Computed values

Sr2MnSbO6 in I4/m, #87 | Boltzmann equation in r²SCAN+U | share of the lattice thermal conductivity that is tunnelling between modes at 300 K by the Boltzmann equation in r2SCAN+U 8.83 % | mean width of the phonons, as a share of their frequency, at 300 K by the Boltzmann equation in r2SCAN+U 2.95 %
Mg3NiO4 in Pm-3m, #221 | Boltzmann equation in r²SCAN+U | share of the lattice thermal conductivity that is tunnelling between modes at 300 K by the Boltzmann equation in r2SCAN+U 1.64 % | mean width of the phonons, as a share of their frequency, at 300 K by the Boltzmann equation in r2SCAN+U 0.88 %
Sr2VO(PO4)2 in Cc, #9 | Boltzmann equation in r²SCAN+U | share of the lattice thermal conductivity that is tunnelling between modes at 300 K by the Boltzmann equation in r2SCAN+U 24.59 % | mean width of the phonons, as a share of their frequency, at 300 K by the Boltzmann equation in r2SCAN+U 2.78 %
double perovskite Sr2CuTeO6 | Boltzmann equation in r²SCAN+U | share of the lattice thermal conductivity that is tunnelling between modes at 300 K by the Boltzmann equation in r2SCAN+U 13.00 % | mean width of the phonons, as a share of their frequency, in r2SCAN+U at 300 K 4.0 %
Na3Co2SbO6 in C2/m | Boltzmann equation in r²SCAN+U | share of the lattice thermal conductivity that is tunnelling between modes at 300 K by the Boltzmann equation in r2SCAN+U 5.15 % | mean width of the phonons, as a share of their frequency, at 300 K by the Boltzmann equation in r2SCAN+U 1.93 %
Li2MnF6 in P42/mnm | Boltzmann equation in r²SCAN+U | share of the lattice thermal conductivity that is tunnelling between modes at 300 K by the Boltzmann equation in r2SCAN+U 13.67 % | mean width of the phonons, as a share of their frequency, at 300 K by the Boltzmann equation in r2SCAN+U 4.87 %
Ba2CuScO4 in P4/mmm, #123 | Boltzmann equation in r²SCAN+U | share of the lattice thermal conductivity that is tunnelling between modes at 300 K by the Boltzmann equation in r2SCAN+U 6.73 % | ratio of the best direction's lattice thermal conductivity to the worst's at 300 K by the Boltzmann equation in r2SCAN+U 1.28 | lattice thermal conductivity in its worst direction at 300 K by the Boltzmann equation in r2SCAN+U 3.40 W/(m K) | mean width of the phonons, as a share of their frequency, at 300 K by the Boltzmann equation in r2SCAN+U 3.93 % | mean lattice thermal conductivity at 300 K by the Boltzmann equation in r2SCAN+U 4.03 W/(m K)
CuTi2O2(PO4)2 in P21/c | Boltzmann equation in r²SCAN+U | share of the lattice thermal conductivity that is tunnelling between modes at 300 K by the Boltzmann equation in r2SCAN+U 19.26 % | mean width of the phonons, as a share of their frequency, at 300 K by the Boltzmann equation in r2SCAN+U 2.35 %
NiTi2O5 in C2/c, #15 | Boltzmann equation in r²SCAN+U | share of the lattice thermal conductivity that is tunnelling between modes at 300 K by the Boltzmann equation in r2SCAN+U 7.92 % | mean width of the phonons, as a share of their frequency, at 300 K by the Boltzmann equation in r2SCAN+U 2.33 %
BiCrO3 in Pnma, #62 | Boltzmann equation in r²SCAN+U | share of the lattice thermal conductivity that is tunnelling between modes at 300 K by the Boltzmann equation in r2SCAN+U 30.46 % | mean width of the phonons, as a share of their frequency, in r2SCAN+U at 300 K 5.8 %
Tl2Cu3(SeO3)6 in P-1, #2 | Boltzmann equation in r²SCAN+U | share of the lattice thermal conductivity that is tunnelling between modes at 300 K by the Boltzmann equation in r2SCAN+U 21.90 % | mean width of the phonons, as a share of their frequency, at 300 K by the Boltzmann equation in r2SCAN+U 3.39 %
Cu6CrO8 in Fm-3m, #225 | Boltzmann equation in r²SCAN+U | share of the lattice thermal conductivity that is tunnelling between modes at 300 K by the Boltzmann equation in r2SCAN+U 2.60 % | mean width of the phonons, as a share of their frequency, in r2SCAN+U at 300 K 1.4 %
NiMn2Ti3(PO4)6 in R3 | Boltzmann equation in r²SCAN+U | share of the lattice thermal conductivity that is tunnelling between modes at 300 K by the Boltzmann equation in r2SCAN+U 30.88 % | mean width of the phonons, as a share of their frequency, at 300 K by the Boltzmann equation in r2SCAN+U 3.09 %
MgZnNiTi3O9 in P3, #143 | Boltzmann equation in r²SCAN+U | share of the lattice thermal conductivity that is tunnelling between modes at 300 K by the Boltzmann equation in r2SCAN+U 14.25 % | mean width of the phonons, as a share of their frequency, at 300 K by the Boltzmann equation in r2SCAN+U 2.41 %
Ca2MnTiO6 in P21/c, #14 | Boltzmann equation in r²SCAN+U | share of the lattice thermal conductivity that is tunnelling between modes at 300 K by the Boltzmann equation in r2SCAN+U 12.49 % | mean width of the phonons, as a share of their frequency, at 300 K by the Boltzmann equation in r2SCAN+U 1.97 %
Sr2MnMoO6 in P21/c, #14 | Boltzmann equation in r²SCAN+U | share of the lattice thermal conductivity that is tunnelling between modes at 300 K by the Boltzmann equation in r2SCAN+U 21.09 % | mean width of the phonons, as a share of their frequency, at 300 K by the Boltzmann equation in r2SCAN+U 3.93 %
ziesite (Cu2V2O7) | Boltzmann equation in r²SCAN+U | share of the lattice thermal conductivity that is tunnelling between modes at 300 K by the Boltzmann equation in r2SCAN+U 31.10 % | mean width of the phonons, as a share of their frequency, at 300 K by the Boltzmann equation in r2SCAN+U 5.31 %
Fe5(PO4)4 in P-1 | Boltzmann equation in r²SCAN+U | share of the lattice thermal conductivity that is tunnelling between modes at 300 K by the Boltzmann equation in r2SCAN+U 21.55 % | mean width of the phonons, as a share of their frequency, at 300 K by the Boltzmann equation in r2SCAN+U 3.78 %
Fe2WO6 in Pbcn | Boltzmann equation in r²SCAN+U | share of the lattice thermal conductivity that is tunnelling between modes at 300 K by the Boltzmann equation in r2SCAN+U 13.48 % | mean width of the phonons, as a share of their frequency, at 300 K by the Boltzmann equation in r2SCAN+U 2.60 %
CuMnO2 in C2/m, #12 | Boltzmann equation in r²SCAN+U | share of the lattice thermal conductivity that is tunnelling between modes at 300 K by the Boltzmann equation in r2SCAN+U 0.56 % | mean width of the phonons, as a share of their frequency, at 300 K by the Boltzmann equation in r2SCAN+U 1.93 %
Cu2NiSiO5 in C2/m, #12 | Boltzmann equation in r²SCAN+U | share of the lattice thermal conductivity that is tunnelling between modes at 300 K by the Boltzmann equation in r2SCAN+U 5.41 % | mean width of the phonons, as a share of their frequency, at 300 K by the Boltzmann equation in r2SCAN+U 2.27 %
BeFe2O4 in Pnma, #62 | Boltzmann equation in r²SCAN+U | share of the lattice thermal conductivity that is tunnelling between modes at 300 K by the Boltzmann equation in r2SCAN+U 5.13 % | mean width of the phonons, as a share of their frequency, at 300 K by the Boltzmann equation in r2SCAN+U 1.68 %
BaGd2NiO5 in Immm | Boltzmann equation in r²SCAN+U | share of the lattice thermal conductivity that is tunnelling between modes at 300 K by the Boltzmann equation in r2SCAN+U 14.00 % | mean width of the phonons, as a share of their frequency, at 300 K by the Boltzmann equation in r2SCAN+U 5.30 %
Sc2MoO6 in P42/mnm, #136 | Boltzmann equation in r²SCAN+U | share of the lattice thermal conductivity that is tunnelling between modes at 300 K by the Boltzmann equation in r2SCAN+U 11.00 % | ratio of the best direction's lattice thermal conductivity to the worst's at 300 K by the Boltzmann equation in r2SCAN+U 1.02 | lattice thermal conductivity in its worst direction at 300 K by the Boltzmann equation in r2SCAN+U 7.35 W/(m K) | mean width of the phonons, as a share of their frequency, at 300 K by the Boltzmann equation in r2SCAN+U 3.60 % | mean lattice thermal conductivity at 300 K by the Boltzmann equation in r2SCAN+U 7.40 W/(m K)
Pt4V2O9 in C2/c, #15 | Boltzmann equation in r²SCAN+U | share of the lattice thermal conductivity that is tunnelling between modes at 300 K by the Boltzmann equation in r2SCAN+U 3.57 % | mean width of the phonons, as a share of their frequency, at 300 K by the Boltzmann equation in r2SCAN+U 1.12 %
CaMn2O4 in Pbcm, #57 | Boltzmann equation in r²SCAN+U | share of the lattice thermal conductivity that is tunnelling between modes at 300 K by the Boltzmann equation in r2SCAN+U 9.41 % | mean width of the phonons, as a share of their frequency, at 300 K by the Boltzmann equation in r2SCAN+U 1.90 %
La4Cu3MoO12 in P21/m, #11 | Boltzmann equation in r²SCAN+U | share of the lattice thermal conductivity that is tunnelling between modes at 300 K by the Boltzmann equation in r2SCAN+U 27.00 % | mean width of the phonons, as a share of their frequency, at 300 K by the Boltzmann equation in r2SCAN+U 4.00 %
Ti2VO4 in Fdd2, #43 | Boltzmann equation in r²SCAN+U | share of the lattice thermal conductivity that is tunnelling between modes at 300 K by the Boltzmann equation in r2SCAN+U 4.48 % | mean width of the phonons, as a share of their frequency, at 300 K by the Boltzmann equation in r2SCAN+U 1.33 %
YMoO3 in Pnma | Boltzmann equation in r²SCAN+U | share of the lattice thermal conductivity that is tunnelling between modes at 300 K by the Boltzmann equation in r2SCAN+U 30.77 % | mean width of the phonons, as a share of their frequency, at 300 K by the Boltzmann equation in r2SCAN+U 6.58 %
9R-BaMnO3 in R-3m, #166 | Boltzmann equation in r²SCAN+U | share of the lattice thermal conductivity that is tunnelling between modes at 300 K by the Boltzmann equation in r2SCAN+U 5.00 % | mean width of the phonons, as a share of their frequency, in r2SCAN+U at 300 K 1.5 %
Ca2W3O8 in Cm, #8 | Boltzmann equation in r²SCAN+U | share of the lattice thermal conductivity that is tunnelling between modes at 300 K by the Boltzmann equation in r2SCAN+U 1.89 % | ratio of the best direction's lattice thermal conductivity to the worst's at 300 K by the Boltzmann equation in r2SCAN+U 1.86 | lattice thermal conductivity in its worst direction at 300 K by the Boltzmann equation in r2SCAN+U 7.25 W/(m K) | mean width of the phonons, as a share of their frequency, at 300 K by the Boltzmann equation in r2SCAN+U 1.11 % | mean lattice thermal conductivity at 300 K by the Boltzmann equation in r2SCAN+U 10.63 W/(m K)
Y2MnFeO6 in P21/c, #14 | Boltzmann equation in r²SCAN+U | share of the lattice thermal conductivity that is tunnelling between modes at 300 K by the Boltzmann equation in r2SCAN+U 14.93 % | mean width of the phonons, as a share of their frequency, at 300 K by the Boltzmann equation in r2SCAN+U 2.88 %